DFT results

trigonal yttrium titanium chloride (YTi₆Cl₁₆) (#164) / r²SCAN+rVV10 (remark: the magnetic order is undecided) / magnetic moment 0.04 μ_B/atom